Computed values

compound & space group & system & method & volume [Å³/atom] \\
\hline
Ga5AlP4As2 & P3m1 & +1.6% uniaxial strain along [11-20] & DFT-PBE & 22.3 \\